First-principles data

Co3Ni3Si4 (space group Pmm2), Pd_Ni center (next to 2 Co, 3 Ni and 6 Si), 1 in every 12 substituted / DFT-PBEsol / density of states within about 0.4 eV of the Fermi energy 0.764 states/eV per atom / spin polarization near the Fermi level -11.38 % / total magnetization of the cell 2.982 μB / maximum atom-resolved spin moment 0.504 μB
ScHf2Pt2 (space group P4/mbm), Ti_Sc center, 1 in every 6 substituted / WC / density of states within about 0.4 eV of the Fermi energy 0.964 states/eV per atom
Ta8Pt (space group I4/mmm), Pt_Ta⁰ center (8-fold site), 27-atom simulation cell / DFT-PBEsol / density of states within about 0.4 eV of the Fermi energy 0.832 states/eV per atom
Mg2Ni3As (space group R-3m) / revTPSS / density of states within about 0.4 eV of the Fermi energy 0.493 states/eV per atom